TiRh (space group Cmcm), on the lattice of VRh
functional: DFT (r2SCAN)
D(E) averaged from about 0.4 eV below to about 0.4 eV above E_F: 0.824 states/eV per atom